DFT results

Crystal  Space group  System  Method  Remark  Result
β-Ge$_{3}$N$_{4}$  -  neutral Ge vacancy defect ($\mathrm{Vac_{Ge}}$), 28-atom cell, N-rich  SevenNet-0+D3(BJ) (machine-learned potential)  -  E$_{form}$ 8.30 eV
InSbSe$_{3}$  C2/m  -  PBE+D3(BJ)  -  volume per atom 25.6 Å^3/atom
TiMoS$_{4}$ (titanium molybdenum sulfide)  Pm  freestanding sheet, 1 layer  PBE+D3(BJ)  -  cleaving energy 0.56 J m⁻²
MnRuO$_{3}$ (manganese ruthenium oxide)  R3c  -  MACE-MPA-0 (machine-learned potential)  doubtful: it relaxed to a cell whose proportions differ from the given one's by over 8%  volume per atom 11.1 Å^3/atom